{"compound": "fluorinated bixbyite In₂O₃(111) with 3.4 F/nm²", "system": "reaction In(NH2)2* + F* + NH3(g) → In(NH2)3* + HF(g) at a top In atom (originally bonded to 3 O and 3 F), 1.78 nm^2 surface supercell", "method": "rev-vdW-DF2//r2SCAN+rVV10", "remark": "not checked against measurements", "ligand-uptake reaction energy [eV]": 0.82}
{"compound": "amorphous ZrF₄ model", "system": "reaction Zr* + F* + SiBr4(g) → ZrBr* + SiFBr3(g) at a top Zr atom (originally bonded to 6 F), 1.39 nm^2 surface supercell", "method": "r2SCAN+rVV10", "remark": "not checked against measurements; one site of one small amorphous model", "ligand-uptake reaction energy [eV]": -0.31}
{"compound": "α-PdCl₂, (110) surface", "system": "reaction Pd* + N2H4(g) → Pd(N2H4)* at a top Pd atom (originally bonded to 4 Cl), 1.55 nm^2 surface supercell", "method": "RPBE//r2SCAN+rVV10", "remark": "not checked against measurements", "ligand-uptake reaction energy [eV]": -0.48}
{"compound": "FeF₃(011̄2) slab at its fivefold-coordinated site", "system": "reaction Fe* + F* + HBr(g) → FeBr* + HF(g) at a top Fe atom (originally bonded to 5 F), 1.33 nm^2 surface supercell", "method": "HSE06-D3(BJ)//r2SCAN+rVV10", "remark": "not checked against measurements; a state may be metastable", "ligand-uptake reaction energy [eV]": -0.19}
{"compound": "fluorinated rutile SnO2(110), with 9.3 F per nm²", "system": "reaction Sn(acnac)* + F* + Hacnac(g) → Sn(acnac)2* + HF(g) (acnac = 4-iminopent-2-en-2-olate) at a top Sn atom (originally bonded to 5 O and 1 F), 1.29 nm² cell", "method": "rev-vdW-DF2//r2SCAN+rVV10", "remark": "not checked against measurements; a state may be metastable; crowded by its periodic images; sensitive to the slab's thickness", "ligand-uptake reaction energy [eV]": 0.47}
{"compound": "fluorinated α-Al₂O₃(0001) with 10.2×10¹⁴ F/cm²", "system": "reaction Al(SCH3)2* + F* + CH3SH(g) → Al(SCH3)3* + HF(g) at a top Al atom (originally bonded to 3 F and 3 O), 1.37 nm² supercell with the surface rebuilt", "method": "rev-vdW-DF2//r2SCAN+rVV10", "remark": "not checked against measurements; a state may be metastable; the surface has many rebuilt forms, and lower ones may exist", "ligand-uptake reaction energy [eV]": 0.59}
{"compound": "alpha-AlF₃ (011̄2), 6-fold coordinated site", "system": "reaction AlI* + F* + SiI4(g) → AlI2* + SiFI3(g) at a top Al atom (originally bonded to 6 F), 1.92 nm^2 surface supercell", "method": "rev-vdW-DF2//r2SCAN+rVV10", "remark": "not checked against measurements; a state may be metastable", "ligand-uptake reaction energy [eV]": 0.58}
{"compound": "FeCl2(10-14)", "system": "reaction Fe(CH3CN)* + CH3CN(g) → Fe(CH3CN)2* at a top Fe atom (originally bonded to 5 Cl), 1.50 nm² cell", "method": "HSE06-D3(BJ)//r2SCAN+rVV10", "remark": "not checked against measurements", "ligand-uptake reaction energy [eV]": -0.35}
{"compound": "HfF₄(100) surface", "system": "reaction Hf(N2H4)* + N2H4(g) → Hf(N2H4)2* at a top Hf atom (originally bonded to 6 F), 1.52 nm^2 surface supercell", "method": "HSE06-D3(BJ)//r2SCAN+rVV10", "remark": "not checked against measurements", "ligand-uptake reaction energy [eV]": -1.25}
{"compound": "CdF₂(111) surface", "system": "reaction Cd* + F* + Si(CH3)3(OCH3)(g) → Cd(OCH3)* + SiF(CH3)3(g) at a top Cd atom (originally bonded to 7 F), 1.50 nm^2 surface supercell", "method": "rev-vdW-DF2//r2SCAN+rVV10", "remark": "not checked against measurements; a state may be metastable", "ligand-uptake reaction energy [eV]": -0.30}
{"compound": "CaF₂(111) surface", "system": "reaction Ca* + F* + HNMe2(g) → Ca(NMe2)* + HF(g) at a top Ca atom (originally bonded to 7 F), 1.52 nm^2 surface supercell", "method": "RPBE//r2SCAN+rVV10", "remark": "not checked against measurements", "ligand-uptake reaction energy [eV]": 2.67}
{"compound": "chlorinated monoclinic HfO₂(1̄11) surface at a Cl coverage of 9.2 nm⁻²", "system": "reaction Hf(CH3COO)3* + Cl* + CH3COOH(g) → Hf(CH3COO)4* + HCl(g) at a top Hf atom (originally bonded to 4 O and 3 Cl), 1.31 nm^2 surface supercell", "method": "RPBE//r2SCAN+rVV10", "remark": "not checked against measurements; includes the strain of a crowded layer; may include a rearrangement of the surface", "ligand-uptake reaction energy [eV]": 0.49}
{"compound": "amorphous HfOF₂ model", "system": "reaction Hf* + pyridine(g) → Hf(py)* (py = pyridine) at a top Hf atom (originally bonded to 6 F), 1.39 nm^2 surface supercell", "method": "rev-vdW-DF2//r2SCAN+rVV10", "remark": "not checked against measurements; a state may be metastable; one site of one small amorphous model", "ligand-uptake reaction energy [eV]": -1.22}
{"compound": "GaF3(01-12) at its fivefold site", "system": "reaction Ga(N2H4)* + N2H4(g) → Ga(N2H4)2* at a top Ga atom (originally bonded to 5 F), 2.01 nm² cell", "method": "r2SCAN+rVV10", "remark": "not checked against measurements; a state may be metastable", "ligand-uptake reaction energy [eV]": -1.71}
{"compound": "(111) crystal plane of beta-phase PbF₂, as a surface", "system": "reaction Pb(py)* + pyridine(g) → Pb(py)2* (py = pyridine) at a top Pb atom (originally bonded to 7 F), 1.35 nm^2 surface supercell", "method": "ωB97M-V//r2SCAN+rVV10", "remark": "not checked against measurements; a state may be metastable; crowded by its periodic images", "ligand-uptake reaction energy [eV]": -0.80}
{"compound": "LaCl3(10-10)", "system": "reaction La* + Cl* + H2O(g) → La(OH)* + HCl(g) at a top La atom (originally bonded to 8 Cl), 1.96 nm² cell", "method": "HSE06-D3(BJ)//r2SCAN+rVV10", "remark": "not checked against measurements", "ligand-uptake reaction energy [eV]": 0.49}